First-principles data

Task: estimate the r²SCAN on HSE06 geometries result for technetium incorporated on the magnesium sublattice ($\mathrm{Tc_{Mg}}$) in MgO (charge +1, spin 1, about D4h symmetry, nucleus: Mg with 6 O at 2.07 to 2.14 Å, 3.02 Å from the atom with the most spin, mean of 8 alike) (remark: the isotropic part lacks core polarization).
Answer: isotropic HFCC of magnesium-25 -0.62 MHz and b(²⁵Mg) = (A∥ − a)/2 -0.15 MHz

Q: What does DD-PBE0 on HSE06 geometries give for the calcium–magnesium complex ($\mathrm{Ca_{Al}}$–$\mathrm{Mg_{Al}}$) in alpha-Al$_2$O$_3$ in R-3c, rhombohedral (charge -1, spin 1/2, about C1 symmetry, nucleus: Mg with 6 O at 1.91 to 2.21 Å, part of the defect, 1.99 Å from the atom with the most spin) (remark: the isotropic part lacks core polarization)?
A: The isotropic HFCC of magnesium-25 is 3.94 MHz and the b(²⁵Mg) = (A∥ − a)/2 is 0.14 MHz.

Task: estimate the r²SCAN on HSE06 geometries result for Mg on Al's site next to Mg on Al's site in wurtzite AlN in P63mc (charge 0, spin 1, about Cs symmetry, nucleus: Mg with 4 N at 1.97 to 2.29 Å, part of the defect, 2.02 Å from the atom with the most spin) (remark: the isotropic part lacks core polarization).
Answer: isotropic HFCC of magnesium-25 5.49 MHz and b(²⁵Mg) = (A∥ − a)/2 -0.79 MHz